Computed values

Q: What does rev-vdW-DF2 give for Si3C2 (R3m) (-4.5% biaxial strain in the (0001) plane)?
A: The electronic DOS in a window of about ±0.2 eV centered on the Fermi energy is 0.124 states/eV per atom, the strain energy Es is 45.20 meV atom⁻¹ and the half-trace of the in-plane stress tensor (compression negative) is -16.89 GPa.

Q: What does rSCAN give for TaNbP2 (Cm) (remark: doubtful: it includes the strain energy of another functional's geometry)?
A: The formation energy per atom is -1.10 eV per atom.